crystal; space group; case; functional; remark; result
Rh(EtCp)(chd) adsorbed on Rh(211); -; chd: 1,3-cyclohexadiene; r2SCAN+rVV10//rev-vdW-DF2; "the same calculation in rev-vdW-DF2 missed its lab check on binding energies; the slab's lower magnetic state isn't used"; "harmonic free energy of adsorption at 10 Pa (200 °C) -2.91 eV; harmonic free energy of adsorption at 10 Pa (300 °C) -2.60 eV; harmonic free energy of adsorption at 10 Pa (400 °C) -2.30 eV"
clean InP(110) surface; -; F atom (bonded to In of the surface) of reacted XeF2 (split into Xe (with no bond to the surface), F (on P) and F (on In)), θ = 0.68 nm⁻²; PBEsol ΔSCF on r2SCAN+rVV10 geometries; "its lab check passed, but had no case like this; other products may be lower"; core-level F 1s binding energy (from the vacuum level of the adsorbate-free surface, calibrated to one measured line) 687.53 eV
CuAu-I Ga₀.₅Al₀.₅As; -; Y incorporated on the Al sublattice, ordered phase of the alloy; HSE; -; only stable charge 0.00 e
reaction Ru(CH2CHCHCH2)(PhEt)* → Ru(CH2CHCHCH2)* + PhEt* on Ru(0001) precovered with 1.3 PhEt per nm²; -; 1.59 nm² cell, PhEt: ethylbenzene; harmonic transition-state theory on RPBE//rev-vdW-DF2; "an earlier saddle may be higher; may be too fast, as any rise to the separated fragments isn't counted"; log10 of the reaction probability per collision from the gas (300 °C, if the layer doesn't block it) -11.8
RuAl; Pm-3m; (3 2 -1) surface, unreconstructed, vicinal to (110); RPBE on rescaled PBEsol geometries; not checked against measurements; surface energy 2.29 J/m²
methylated amorphous SiO₂ as a model for SiOCH, with 2.8 Si–CH₃ nm⁻² and 1.4 OH nm⁻²; -; inhibitor layer of butylamine (bound by BuNH2 + OH* → C4H10N* + H2O), A = 1.45 nm² per cell; rev-vdW-DF2//r2SCAN+rVV10; "r2SCAN+rVV10 missed its lab check on layers' densities and losses; another form might fill its gaps; one patch of a glass that a learned potential made; the slab may have a lower form; this layer may not form"; "reaction energy per added molecule (from 0 to 0.7 per nm²) 0.07 eV; reaction energy per added molecule (from 0.7 to 1.4 per nm²) 1.14 eV"
the gas-phase reaction Al(N(CH3)2)Cl2 → AlCl2 + N(CH3)2; -; -; ωB97M-V//PBE0-D3(BJ); not checked against measurements; reaction enthalpy at 298 K 394.6 kJ/mol
vacant O site near the boundary between non-crystalline SiO₂ and non-crystalline InGaZnO₄ (model 2); -; d = 1.8 Å from interface 2 into a-SiO₂, first shell 1 In / 1 Si; HSE; "one site in one model; one charge is only metastable; not converged with the cell's size; this method missed its lab check"; "transition level above valence band of amorphous InGaZnO4 (+2/+1) 3.39 eV; transition level below conduction band of amorphous InGaZnO4 (+2/+1) -0.76 eV; transition level above valence band of amorphous SiO2 (+2/+1) 4.21 eV; transition level below conduction band of amorphous SiO2 (+2/+1) 3.26 eV; transition level above valence band of amorphous InGaZnO4 (+2/0) 2.79 eV; transition level below conduction band of amorphous InGaZnO4 (+2/0) -0.17 eV"